- TiMo2Al2 in P4/mbm, -3.6% biaxial strain in the (110) plane: DFT-r2SCAN average volume per atom 15 Å^3/atom
- Cd4SSe2Te in No. 38, under an applied pressure of 2 GPa: DFT-r2SCAN average volume per atom 28 Å^3/atom
- ordered Hf0.5Zr0.5Rh2 in No. 216: SevenNet-l3i5 (machine-learned potential) average volume per atom 17 Å^3/atom
- nickel silver tin antimonide Ni3AgSn2Sb in No. 8, -1.5% equibiaxial strain in (100): DFT-HSE06 average volume per atom 17 Å^3/atom